Simulation summary

When the (130) surface of Mo2SiSe2S4 in Cmm2 is calculated with r2SCAN+rVV10, the E$_{surf}$ is 1.0 J m⁻².
We ran r2SCAN on a BiMg$_{2}$VO$_{6}$(110) slab in #63 and found that its E$_{surf}$ is 0.9 J m⁻².
We ran r2SCAN on a Tm$_{4}$Rh$_{7}$Ge$_{6}$(100) slab in #229 and found that its E$_{surf}$ is 1.9 J m⁻².
We ran r2SCAN on a NdBN$_{3}$H$_{3}$(10$\bar{1}$0) slab in #176 and found that its E$_{surf}$ is 0.8 J m⁻².
When a Cs$_{2}$MgTe$_{2}$(100) slab in #72 is calculated with r2SCAN, the E$_{surf}$ is 0.2 J m⁻².
We ran r2SCAN on a Sr$_{5}$Cu$_{12}$SnSi$_{6}$Se$_{24}$(041) slab in #5 (remark: perhaps lowered by a distortion) and found that its E$_{surf}$ is 0.4 J m⁻².
When a LaNiPb$_{3}$(111) slab in #65 (spin polarisation off) is calculated with r2SCAN, the E$_{surf}$ is 0.6 J m⁻².
We ran r2SCAN+rVV10 on a B$_{2}$AsP(211) slab in #115 (remark: may be polar) and found that its E$_{surf}$ is 2.1 J m⁻².
When the (110) surface of LiGa2Al3O8 in P4332 is calculated with r2SCAN, the E$_{surf}$ is 1.8 J m⁻².
When a LiInS$_{2}$(10$\bar{1}$7) slab in #166 is calculated with r2SCAN+rVV10, the E$_{surf}$ is 0.6 J m⁻².
When the (001) surface of BaCuN in C2/c (another cut) is calculated with r2SCAN+rVV10, the E$_{surf}$ is 0.9 J m⁻².
We ran r2SCAN+rVV10 on a HfF$_{4}$(10$\bar{1}$1) slab in #160 and found that its E$_{surf}$ is 0.6 J m⁻².
When a half-Heusler TiCoSb(100) slab (spin polarisation off) is calculated with r2SCAN+rVV10, the E$_{surf}$ is 2.4 J m⁻².
When the (11-26) surface of PbBiAlTiO6 in R3m is calculated with r2SCAN, the E$_{surf}$ is 1.0 J m⁻².
We ran r2SCAN on the (010) surface of Sc3WRe5 in Imma and found that its E$_{surf}$ is 2.9 J m⁻².
When a Hf$_{3}$GeSi$_{5}$(021) slab in #63 is calculated with r2SCAN, the E$_{surf}$ is 1.4 J m⁻².
We ran r2SCAN on a Mg$_{2}$MnNi$_{2}$Cu(110) slab in #63 and found that its E$_{surf}$ is 1.6 J m⁻².
When a CrMnSi$_{2}$(102) slab in #4 is calculated with r2SCAN+rVV10, the E$_{surf}$ is 2.3 J m⁻².
We ran r2SCAN on a TlMg$_{5}$RhSn$_{11}$O$_{30}$(010) slab in #8 and found that its E$_{surf}$ is 0.9 J m⁻².
When the (150) surface of LuCu in Cmcm is calculated with r2SCAN, the E$_{surf}$ is 1.3 J m⁻².
We ran vdW-DF-cx on an As$_{3}$Se$_{2}$(01$\bar{1}$2) slab in #166 and found that its E$_{surf}$ is 0.3 J m⁻².
We ran r2SCAN+rVV10 on a Zn$_{2}$In$_{3}$Sn$_{2}$N$_{7}$(12$\bar{3}$0) slab in #143 and found that its E$_{surf}$ is 1.7 J m⁻².
We ran r2SCAN on an AlMo(PO$_{4}$)$_{3}$(001) slab in #14 and found that its E$_{surf}$ is 0.4 J m⁻².
When the (0001) surface of MgMoN2 in P63/mmc is calculated with r2SCAN+rVV10 (remark: may be polar), the E$_{surf}$ is 4.1 J m⁻².
We ran r2SCAN+rVV10 on the (001) surface of Sr2HfSe4 in Pbam and found that its E$_{surf}$ is 0.7 J m⁻².
We ran RPBE on a KNi$_{10}$Ge$_{5}$(001) slab in #83 (spin polarisation off) and found that its E$_{surf}$ is 0.3 J m⁻².
We ran r2SCAN on a ZnO(110) slab in #65 and found that its E$_{surf}$ is 0.8 J m⁻².
We ran r2SCAN on a NaBaSnTaO$_{6}$(110) slab in #131 (remark: may be polar) and found that its E$_{surf}$ is 1.2 J m⁻².
When a Ba$_{4}$La$_{2}$Cu$_{5}$TaO$_{14}$(100) slab in #127 is calculated with r2SCAN, the E$_{surf}$ is 1.1 J m⁻².
We ran r2SCAN+rVV10 on a MgSb$_{2}$O$_{6}$(101) slab in #136 and found that its E$_{surf}$ is 1.8 J m⁻².
We ran r2SCAN on the (010) surface of Zr3Al6Ge in Cmmm and found that its E$_{surf}$ is 1.2 J m⁻².
We ran r2SCAN on the (011) surface of K6LiAl3Ge2O12 in P1 and found that its E$_{surf}$ is 0.9 J m⁻².